With MACE-MPA-0 (machine-learned potential), we obtain for CdMgZnSSe2 (Cc) (+0.75% uniaxial strain along [010]) an energy relative to the unstrained cell of 0.223 meV/atom and a uniaxial stress, positive in tension of 0.370 GPa. Calculations on orthorhombic O1 Sn1 (Pmn2$_{1}$) (ε$_{biax}$ = +2% in the (001) plane) with rVV10 yield an energy relative to the unstrained cell of 2.566 meV/atom and a mean in-plane stress, positive in tension of 1.012 GPa. Calculations on tetragonal Al1 In1 P2 (P-4m2) (ε$_{biax}$ = +3% in the (100) plane) with GFN1-xTB (tight binding) yield an energy relative to the unstrained cell of 15.84 meV/atom and a mean in-plane stress, positive in tension of 3.497 GPa. Calculations on hexagonal As1 Ca1 Cd1 H1 (P6$_{3}$mc) (+0.5% uniaxial deformation along [11-20]) with optB88-vdW yield an energy relative to the unstrained cell of 0.118 meV/atom and a uniaxial stress, positive in tension of 0.364 GPa. Calculations on monoclinic As2 Ca1 O8 Pt1 (C2/m) (ε$_{biax}$ = +1% in the (001) plane) with r2SCAN+SOC yield an energy relative to the unstrained cell of 1.013 meV/atom and a mean in-plane stress, positive in tension of 1.241 GPa. With SCAN+rVV10, we obtain for trigonal Al1 B1 N2 (P3m1) (under +6.75% shear between [11-20] and [1-100]) an energy relative to the unstrained cell of 14.44 meV/atom and a shear stress of 7.137 GPa. With MS1, we obtain for tetragonal Ge1 In2 Mg1 N4 (I-42m) (ε$_{biax}$ = -1.5% in the (100) plane) an energy relative to the unstrained cell of 4.375 meV/atom and a mean in-plane stress, positive in tension of -3.086 GPa. Calculations on In1 N1 (under +4.5% shear between [1-100] and [0001]) with DFT (PBEsol) yield an energy relative to the unstrained cell of 4.623 meV/atom and a shear stress of 2.152 GPa. Calculations on tetragonal Hg1 Mg1 Se4 Zn2 (P-4m2) (ε$_{biax}$ = -3% in the (001) plane) with r2SCAN meta-GGA yield an energy relative to the unstrained cell of 9.006 meV/atom and a mean in-plane stress, positive in tension of -1.968 GPa. Calculations on Cu2SiS3 (Cmc21) (+1% uniaxial strain along [100]) with DFT-LDA yield an energy relative to the unstrained cell of 0.621 meV/atom and a uniaxial stress, positive in tension of 1.190 GPa. With BLYP, we obtain for rhombohedral In1 S2 Sc1 (R3m) (ε$_{biax}$ = -3.6% in the (0001) plane) an energy relative to the unstrained cell of 21.14 meV/atom and a mean in-plane stress, positive in tension of -3.986 GPa. With GFN1-xTB (tight binding), we obtain for graphite (C) (P6$_{3}$/mmc) (+1% uniaxial deformation along [1-100]) an energy relative to the unstrained cell of 2.820 meV/atom and a uniaxial stress, positive in tension of 10.53 GPa. Calculations on Si5C3 (R3m) (-1% uniaxial strain along [0001]) with MACE-MPA-0 (machine-learned potential) yield an energy relative to the unstrained cell of 0.818 meV/atom and a uniaxial stress, positive in tension of -2.223 GPa. Calculations on trigonal Nb1 P2 Sb2 Ti3 (P3m1) (uniaxial strain ∥ [0001]: +3%, transverse dimensions constant) with PET-OMat-S (machine-learned potential) yield an energy relative to the unstrained cell of 8.408 meV/atom and a uniaxial stress, positive in tension of 4.888 GPa. With rVV10, we obtain for SrCdAsI (R-3m) (-2% biaxial strain in the (0001) plane) an energy relative to the unstrained cell of 5.692 meV/atom and a mean in-plane stress, positive in tension of -1.424 GPa. Calculations on Si-III (ε$_{biax}$ = +0.5% in the (110) plane) with spline MEAM (force field) yield an energy relative to the unstrained cell of 1.127 meV/atom and a mean in-plane stress, positive in tension of 1.960 GPa. With PET-OMat-S (machine-learned potential), we obtain for rutile GeO$_{2}$ (uniaxial strain ∥ [001]: +2%, transverse dimensions constant) an energy relative to the unstrained cell of 5.672 meV/atom and a uniaxial stress, positive in tension of 9.036 GPa. Calculations on SrSnF6 (P312) (+3.6% shear strain between [11-20] and [1-100]) with SevenNet-l3i5 (machine-learned potential) yield an energy relative to the unstrained cell of 0.535 meV/atom and a shear stress of 0.265 GPa. With PET-MAD-S 1.6 (machine-learned potential), we obtain for brownmillerite Sr$_{2}$In$_{2}$O$_{5}$ (-1.6% uniaxial deformation along [100]) an energy relative to the unstrained cell of 1.338 meV/atom and a uniaxial stress, positive in tension of -1.738 GPa. Calculations on rhombohedral As2 Ge1 Te4 (R-3m) (ε$_{biax}$ = +1.2% in the (0001) plane) with r2SCAN+rVV10+SOC yield an energy relative to the unstrained cell of 2.347 meV/atom and a mean in-plane stress, positive in tension of 1.108 GPa. Calculations on orthorhombic WO$_{3}$ (Pbcn) (-0.5% uniaxial deformation along [100]) with r2SCAN meta-GGA yield an energy relative to the unstrained cell of 1.753 meV/atom and a uniaxial stress, positive in tension of 1.383 GPa. With PET-MAD-S 1.6 (machine-learned potential), we obtain for rhombohedral Ba1 Ge1 O3 (R-3) (ε$_{biax}$ = +1% in the (11-20) plane) an energy relative to the unstrained cell of 1.605 meV/atom and a mean in-plane stress, positive in tension of 1.743 GPa. With DFT (PBEsol), we obtain for Na3H2At (I4/mmm) (+2% biaxial strain in the (001) plane, other dimensions held) an energy relative to the unstrained cell of 2.610 meV/atom and a mean in-plane stress, positive in tension of 1.022 GPa. With DFT (PBEsol), we obtain for rock-salt SrO (Fm-3m) (uniaxial strain ∥ [111]: -2.4%, transverse dimensions constant) an energy relative to the unstrained cell of 5.403 meV/atom and a uniaxial stress, positive in tension of -4.047 GPa. Calculations on BaZnO2 (Cmcm) (+2% biaxial strain in the (010) plane) with rigid-ion Morse (force field) yield an energy relative to the unstrained cell of 4.571 meV/atom and a mean in-plane stress, positive in tension of 2.317 GPa. Calculations on Cd4SSeTe2 (R3m) (-1% biaxial strain in the (0001) plane) with DFT (PBEsol) yield an energy relative to the unstrained cell of 1.478 meV/atom and a mean in-plane stress, positive in tension of -0.790 GPa. Calculations on orthorhombic MgSiN$_{2}$ (-2.4% uniaxial deformation along [100]) with r2SCAN meta-GGA yield an energy relative to the unstrained cell of 4.900 meV/atom and a uniaxial stress, positive in tension of -6.057 GPa. With EAM (force field), we obtain for orthorhombic Au2 Pd3 Zr1 (Cmmm) (ε$_{biax}$ = -2% in the (001) plane) an energy relative to the unstrained cell of 2.658 meV/atom and a mean in-plane stress, positive in tension of -1.430 GPa. With r2SCAN meta-GGA, we obtain for monoclinic Hf1 Li2 Se5 Sr2 (C2/m) (-1.5% (001) biaxial strain, out-of-plane dimension fixed) an energy relative to the unstrained cell of 4.228 meV/atom and a mean in-plane stress, positive in tension of -1.907 GPa. Calculations on tetragonal SrC$_{2}$ (ε$_{biax}$ = -3% in the (001) plane) with r2SCAN meta-GGA yield an energy relative to the unstrained cell of 14.48 meV/atom and a mean in-plane stress, positive in tension of -4.287 GPa. Calculations on orthorhombic C1 Si2 Sn1 (Fmm2) (ε$_{biax}$ = +3% in the (010) plane) with DFT (PBEsol) yield an energy relative to the unstrained cell of 20.11 meV/atom and a mean in-plane stress, positive in tension of 5.668 GPa. Calculations on monoclinic Pt2 S3 Se3 Ti1 (Cm) (ε$_{biax}$ = -1.5% in the (001) plane) with r2SCAN+D3(BJ) yield an energy relative to the unstrained cell of 4.965 meV/atom and a mean in-plane stress, positive in tension of -2.633 GPa.